crystal; system; theory; remark; result
Int2 (Si(CH3)2(NH2)-NHSiH3 + HF, Si–N cleavage, SiCN cluster model, aq.); "3 further explicit waters, etchant at 1 mol/L, associative path; at this point: adduct"; ωB97M-V/SMD//B3LYP-D4; -; "WBI of the Si–N bond to the leaving group 0.47; charge of the central Si in Knizia's intrinsic atomic orbital scheme 1.64 e; net atomic charge of the leaving N from IAO population analysis -0.97 e; bond order (Wiberg) of the new Si–F linkage 0.57"
Ti-N bond breaking by aqueous HBr etchant on surface-oxidized Ti nitride (surface cluster model Ti(OH)3-NHTi(OH)3); pathway with the new ligand coordinating to the metal first, 3 additional explicit waters, preformed etchant complex at 1 mol/L; LC-ωPBE-D3(BJ)/SMD//B3LYP-D4; "this method missed its lab check; the metal has fewer neighbors than in many solids, so may react far more easily than its film; the metal may hold too few waters; ωB97M-V's barriers on metals are below measured ones; forms with a further bridge, which can be much lower, were left out"; "free energy of activation ΔG_act (25 °C, max. rise from reactants or any prior minimum) 36.5 kJ/mol; per-bond log10 TST rate (rate in s⁻¹) for 1 M preassociated etchant at T = 25 °C 6.4"